With DFT-r2SCAN, we obtain for manganese impurity atoms dissolved in Ni3Si (Pm-3m, cubic) (element-rich limits at μ_i = μ_i(pure element) or where a vacancy formation energy reaches zero, other compounds neglected) (remark: not checked against measurements) an equilibrium E_a for interstitial diffusion from the ground-state site, Ni-rich of 5.11 eV and an equilibrium E_a for interstitial diffusion from the ground-state site, Si-rich of 5.25 eV.
With DFT-r2SCAN, we obtain for indium impurity atoms dissolved in Mo2C (Pbcn, orthorhombic) (element-rich limits at μ_i = μ_i(pure element) or where a vacancy formation energy reaches zero, other compounds neglected) (remark: not checked against measurements) an equilibrium E_a for interstitial diffusion from the ground-state site, Mo-rich of 5.74 eV and an equilibrium E_a for interstitial diffusion from the ground-state site, C-rich of 5.99 eV.
Calculations on dissolved W in Mo3Si (Pm-3n) (rich limits set by the pure elements or spontaneous vacancies, ignoring other compounds) with PBEsol on r²SCAN geometries (remark: not checked against measurements) yield an equilibrium E_a for interstitial diffusion from the ground-state site, Mo-rich of 8.89 eV and an equilibrium E_a for interstitial diffusion from the ground-state site, Si-rich of 9.39 eV.
Calculations on dissolved Al in NbSi2 (P6222) (rich limits set by the pure elements or spontaneous vacancies, ignoring other compounds) with PBEsol on r²SCAN geometries (remark: not checked against measurements) yield an equilibrium E_a for interstitial diffusion from the ground-state site, Nb-rich of 4.78 eV and an equilibrium E_a for interstitial diffusion from the ground-state site, Si-rich of 3.79 eV.
Calculations on rhenium impurity atoms dissolved in Pd2Si (P-62m, hexagonal) (element-rich limits at μ_i = μ_i(pure element) or where a vacancy formation energy reaches zero, other compounds neglected) with PBEsol on r²SCAN geometries (remark: not checked against measurements; this route is in doubt) yield an equilibrium E_a for interstitial diffusion from the ground-state site, Pd-rich of 3.14 eV and an equilibrium E_a for interstitial diffusion from the ground-state site, Si-rich of 4.27 eV.
With PBEsol on r²SCAN geometries, we obtain for cobalt impurity atoms dissolved in HfB2 (P6/mmm, hexagonal) (element-rich limits at μ_i = μ_i(pure element) or where a vacancy formation energy reaches zero, other compounds neglected) (remark: not checked against measurements; may not be converged with the cell's size; this route is in doubt) an equilibrium E_a for interstitial diffusion from the ground-state site, Hf-rich of 7.05 eV and an equilibrium E_a for interstitial diffusion from the ground-state site, B-rich of 6.69 eV.
Calculations on sodium impurity atoms dissolved in HfC (Fm-3m, cubic) (element-rich limits at μ_i = μ_i(pure element) or where a vacancy formation energy reaches zero, other compounds neglected) with PBEsol on r²SCAN geometries (remark: not checked against measurements) yield an equilibrium E_a for interstitial diffusion from the ground-state site, Hf-rich of 3.46 eV and an equilibrium E_a for interstitial diffusion from the ground-state site, C-rich of 4.68 eV.